monoclinic ordered In0.5Ga1.5BAs3 (Pm), substitutional germanium on the arsenic site (GeAs) (site 3 of 6), 1 out of 12
functional: DFT (PBEsol)
density of states within about 0.4 eV of the Fermi energy: 0.143 states/eV per atom

trigonal Ba6NiAu (P-31c)
functional: DFT (PBEsol)
remark: without LO-TO splitting
highest phonon wavenumber at q = 0 (without LO–TO splitting): 105 cm-1

rhombohedral lithium hexachlorohafnate (R-3), free-standing 2D crystal, layer count 3
functional: r2SCAN+D3(BJ)-ATM
EA: 3.78 eV

hexagonal Ca6NiSb2 (10-10) surface (P-62m), 21.4 Å thick film
functional: MS-PBEl
vacuum work function: 2.67 eV

tetragonal Sr2SbBr (I41/amd)
functional: DFT (PBEsol)
bulk elastic modulus: 28 GPa

Ca2AgZn5 (P21/m), neutral Zn vacancy (8-fold site), 32-atom cell
functional: DFT (r2SCAN)
density of states within about 0.4 eV of the Fermi energy: 0.455 states/eV per atom

orthorhombic Ta2CN (Cmc21), neutral tantalum vacancy (VTa), relative to the pure elements, supercell of 32 atoms
functional: r2SCAN+D3(BJ)-ATM
remark: doubtful: it includes the strain energy of another functional's geometry
E_form: 4.23 eV

rhombohedral Zr3TaS8 (R-3m)
functional: r2SCAN+SOC
density of states within about 0.4 eV of the Fermi energy: 0.306 states/eV per atom

cubic Ba2ScRuO6 (Fm-3m), substitutional lanthanum on the barium site (LaBa), 1 out of 6
functional: DFT (PBEsol)
remark: not the ground state
largest single-site spin moment (m_max): 1.468 Bohr magnetons

orthorhombic ordered Ge0.5Si0.5O2 (Cmmm)
functional: PET-OMat-S (machine-learned potential)
cell volume per atom: 8.9 Å³/atom

tetragonal Sc9HfAl2 (P4/mmm), neutral scandium vacancy (VSc) (site 1 of 4), calculated in a cell of 24 atoms
functional: vdW-DF-C09
density of states within about 0.4 eV of the Fermi energy: 1.375 states/eV per atom

monoclinic aurous iodide (C2/m), free-standing 2D crystal, layer count 2
functional: MS0
remark: doubtful
hole conductivity effective mass (directional harmonic mean): 0.275 m_e

Pt (Fm-3m), Mo substituting for Pt, 1 in 27
functional: hybrid DFT (HSE06)
remark: doubtful
substitution energy: -1.92 eV

trigonal HgGeS (11-20) surface (P3m1), 7.1 Å thick film
functional: r2SCAN+SOC
EA: 4.26 eV

monoclinic MoRu3Ni4 (Cm)
functional: DFT (r2SCAN)
density of states within about 0.4 eV of the Fermi energy: 1.220 states/eV per atom

orthorhombic CaZnO2 (Pnma)
functional: vdW-DF-cx
remark: doubtful: it includes the strain energy of another functional's geometry
ΔHf: -2.44 eV per atom

MgCuAs (P63mc)
functional: DFT (PBEsol)
shear modulus (VRH average): 31.74 GPa
VRH Young's modulus: 84.87 GPa
second-order elastic constant C11: 137.0 GPa
second-order elastic constant C12: 99.90 GPa
second-order elastic constant C13: 43.71 GPa
second-order elastic constant C33: 140.0 GPa

trigonal Fe2Co3 (P3m1), substitutional aluminum on the iron site (AlFe) (site 1 of 4), dopant: Al, 25%
functional: hybrid DFT (HSE06)
density of states within about 0.4 eV of the Fermi energy: 0.368 states/eV per atom
spin polarisation of the electronic states near the Fermi level: -37.92 %
total spin magnetic moment of the cell: 20.18 Bohr magnetons
largest single-site spin moment (m_max): 3.258 Bohr magnetons

IrBiSb (P-1), neutral Bi-on-Sb antisite, 36-atom cell
functional: ωB97X
calculated width of the largest electronic gap close to EF: 4.541 eV
calculated energy gap between occupied and unoccupied states: 4.541 eV

PbVAsO6 (P312)
functional: DFT (r2SCAN)
a: 4.968 angstrom
unit-cell parameter c: 5.365 angstrom

trigonal lithium hexafluoroplumbate(IV) (P-31m), (11-20) slab, 10.1 Å thick film
functional: DFT (LDA)
remark: doubtful: it includes the strain energy of another functional's geometry
surface energy γ: 1.17 J m⁻²

tetragonal PtAg8 (001) surface (I4/mmm), 4.0 Å thick film
functional: hybrid DFT (HSE06)
remark: doubtful: it includes the strain energy of another functional's geometry
surface energy γ: 0.97 J m⁻²

hexagonal ordered GaSe0.75S0.25 (P-6m2), neutral selenium vacancy (VSe) (site 1 of 3), relative to the pure elements, supercell of 48 atoms
functional: DFT (LDA)
remark: doubtful: it includes the strain energy of another functional's geometry
E_form: 2.87 eV

cubic W3Ge (Pm-3n), neutral tungsten vacancy (VW), calculated in a cell of 32 atoms
functional: hybrid DFT (HSE06)
density of states within about 0.4 eV of the Fermi energy: 0.367 states/eV per atom

BaAuNiSn2, (100) surface slab, thickness t ≈ 9 Å (ordered-cell indices), Si substitution at the outermost Sn sites
functional: hybrid DFT (HSE06)
calculated Eg: 0.00 eV

Ru7Rh2Ni (P3m1)
functional: DFT (r2SCAN)
ΔHf: 0.03 eV per atom

trigonal CoNi3Cu2 (0001) surface (P-3m1), 12.2 Å thick film
functional: EAM (force field)
surface energy γ: 1.87 J m⁻²

NiF3 (R-3), (11-20) surface, 7.2 Å film
functional: DFT (r2SCAN)
remark: doubtful: the cells may be in different spin or electronic states, so their differences needn't come from the stated change
surface energy γ: 0.84 J m⁻²

tetragonal Ba4AgIn (P4/mmm)
functional: DFT (PBEsol)
bulk elastic modulus: 16 GPa

orthorhombic MgZn2Te3 (010) surface (Cmc21), 11.4 Å thick film
functional: hybrid DFT (HSE06)
calculated Eg: 2.68 eV

hexagonal IrZnIn2 (P63/mmc)
functional: r2SCAN+SOC
calculated Eg: 0.00 eV

monoclinic ordered Ba1.5Sr1.5Au2Zn2As4 (C2/m)
functional: N12
remark: doubtful: it includes the strain energy of another functional's geometry
energy of mixing ΔE_mix (reference states: Ba3Au2Zn2As4 and Sr3Au2Zn2As4, both in space group P-3m1): 6.987 meV/atom